tetragonal Sr2AuBi (space group P4/mmm), Au_i^{×}, periodic cell with 32 atoms by rev-vdW-DF2 → electronic density of states near the Fermi level (within about 0.4 eV) 0.338 states/eV per atom
rocksalt neptunium monoantimonide by PBEsol+SOC → electronic density of states near the Fermi level (within about 0.4 eV) 2.849 states/eV per atom, maximum spin magnetic moment on a single atom 3.335 μ_B, magnitude of the largest atomic orbital magnetic moment 4.075 μ_B; vs experiment: ordered moment = 2.5 μB (NaCl type, for Np)
monoclinic Ba4Mo2S7O (space group C2/m) by SOGGA → electronic density of states near the Fermi level (within about 0.4 eV) 0.454 states/eV per atom
L1₂-ordered Pt3Ag by rMS-RPBEl → electronic density of states near the Fermi level (within about 0.4 eV) 0.880 states/eV per atom